{"compound": "ScTi4N4", "space_group": "I4/m", "method": "r²SCAN", "elastic shear modulus [GPa]": 154, "Young's modulus of elasticity [GPa]": 376}
{"compound": "CdNiF6", "space_group": "R-3", "method": "r2SCAN+rVV10", "net spin moment [Bohr magnetons per atom]": 0.00}
{"compound": "CsPt4CdB2", "space_group": "I-42m", "method": "r²SCAN", "mass per unit volume [g cm⁻³]": 10.30, "decomposition energy (negative if stable) [meV atom⁻¹]": 98, "atomisation energy per atom [eV/atom]": 4.92, "DOS(E_F) [per eV per atom]": 0.51}
{"compound": "HfVB4", "space_group": "Immm", "system": "H interstitial (H_i)", "method": "r²SCAN", "H–host binding energy for a single guest atom [eV]": -1.69, "relaxation volume of one H interstitial [Å³]": 2.5, "total magnetic moment of the cell with one extra H atom relative to the pristine cell [μ_B]": 0.36}
{"compound": "HfGa2Al", "space_group": "I4/mmm", "method": "r²SCAN", "mass per unit volume [g cm⁻³]": 8.57, "decomposition energy (negative if stable) [meV atom⁻¹]": 71, "atomisation energy per atom [eV/atom]": 4.28, "DOS(E_F) [per eV per atom]": 0.26}
{"compound": "HgBe3Te4(010) slab", "space_group": "Pmn2_1", "method": "r2SCAN+rVV10", "surface energy γ [J m-2]": 0.42}
{"compound": "MgIn4ON4", "space_group": "Pmn2_1", "method": "r2SCAN+rVV10", "elastic shear modulus [GPa]": 50, "Young's modulus of elasticity [GPa]": 134}
{"compound": "GaAlCr2O6", "space_group": "R3", "method": "HSE", "calculated band gap [eV]": 4.62}
{"compound": "RbGa3", "space_group": "I-4m2", "method": "r2SCAN+rVV10", "cell volume per atom [Å^3/atom]": 24.2}
{"compound": "TaFeRuAl(331) slab", "space_group": "F-43m", "system": "non-spin-polarized", "method": "r²SCAN", "remark": "may be polar", "surface energy γ [J m-2]": 3.38}
{"compound": "Ta4Ni3Os3Rh2", "space_group": "Pm", "system": "(012) surface, no spin", "method": "r²SCAN", "surface energy γ [J m-2]": 2.81}
{"compound": "AlNbO3", "space_group": "P-6m2", "system": "(0001) surface", "method": "r²SCAN", "remark": "may be polar", "surface energy γ [J m-2]": 1.79}